Calculated properties

B3LYP-D4/C-PCM with 12 explicit outer waters predicts that [Ba(HO2)(OH)(H2O)5]⁰(aq) (capped octahedral, singlet, ligand bound by 1 O, protonated at O; ligand, in any protonation state: peroxide) has a Ba–O(ligand) distance (mean) of 2.711 angstrom, a d_avg(Ba–OH) of 2.742 angstrom, a mean bond length ⟨Ba–Ow⟩ of 2.865 angstrom, a count of donated hydrogen bonds to outer-sphere water of 7 and a no. of H-bonds accepted from outer H₂O of 7. r2SCAN+rVV10 predicts that the reaction Hf(OiPr)4 → Hf(OiPr)3* + OiPr* (Hf(OiPr)4 = tetraisopropoxohafnium) at a full inhibitor layer of acetylacetone (enol) (bound by Hacac → C5H7O2* + ½ H2; 2.7 per nm²), less one molecule per cell, on bare Cu(111) (1.48 nm² cell) (remark: not checked against measurements; a product has no bond to the surface, and might desorb; the inhibitors move aside, over an unknown barrier) has a ΔE_rxn (separated reactants → adsorbed products) of -1.64 eV. ωB97M-V//r2SCAN+rVV10 predicts that the reaction Si-H* + SiCl4 → Si-Cl* + SiHCl3 on Si(100)-(2×1):H with one H per dimer atom (1.18 nm² cell) (remark: r2SCAN+rVV10 missed its lab check on barriers) has an energy barrier with respect to the adsorbed state of 1.77 eV and a transition-state energy referenced to the reactants at infinite separation of 1.37 eV. r2SCAN+rVV10 gives wurtzite AlN doped with 8.33% In on the cation sites ((0001) film at 0% biaxial strain, one quasi-random Al44In4N48 cell) (remark: not checked against measurements) a static dielectric constant perpendicular to c at fixed strain of 8.07 and a static relative permittivity εr along c at constant strain of 9.46.